Simulation summary

BaSrCeFeO6 (I-4m2) / r2SCAN / current spin polarization P (maximized over direction) 0.0 % / maximum altermagnetic spin splitting 0.00 eV / average AM spin splitting 0.000 eV
FeTiF7 (Imma, orthorhombic) / r2SCAN+U / current spin polarization P (maximized over direction) 0.0 % / maximum altermagnetic spin splitting 0.00 eV / average AM spin splitting 0.000 eV / stabilization energy of the best altermagnetic state over the best non-altermagnetic state -1.1 meV per magnetic atom
double perovskite LiLa2MoO6 / r2SCAN+U / current spin polarization P (maximized over direction) 0.0 % / maximum altermagnetic spin splitting 0.00 eV / average AM spin splitting 0.000 eV / stabilization energy of the best altermagnetic state over the best non-altermagnetic state -2.3 meV per magnetic atom
Ba2FeRuO6 (P63mc, hexagonal) / r2SCAN / current spin polarization P (maximized over direction) 0.0 % / maximum altermagnetic spin splitting 0.00 eV / average AM spin splitting 0.000 eV / stabilization energy of the best altermagnetic state over the best non-altermagnetic state -56.9 meV per magnetic atom
MnTiF5 (C2/c) / r2SCAN+U / current spin polarization P (maximized over direction) 0.0 % / maximum altermagnetic spin splitting 0.00 eV / average AM spin splitting 0.000 eV / stabilization energy of the best altermagnetic state over the best non-altermagnetic state -0.3 meV per magnetic atom
Co2O(SO4) (C2/m, monoclinic) / r2SCAN / current spin polarization P (maximized over direction) 0.0 % / maximum altermagnetic spin splitting 0.00 eV / average AM spin splitting 0.000 eV / stabilization energy of the best altermagnetic state over the best non-altermagnetic state -17.6 meV per magnetic atom
Rb2CuCl4 (Cmce, orthorhombic) / r2SCAN / current spin polarization P (maximized over direction) 0.0 % / maximum altermagnetic spin splitting 0.00 eV / average AM spin splitting 0.000 eV / stabilization energy of the best altermagnetic state over the best non-altermagnetic state -22.2 meV per magnetic atom
Ti2ReO6 (P42/mnm) / r2SCAN / current spin polarization P (maximized over direction) 0.0 % / maximum altermagnetic spin splitting 0.00 eV / average AM spin splitting 0.000 eV / stabilization energy of the best altermagnetic state over the best non-altermagnetic state -10.0 meV per magnetic atom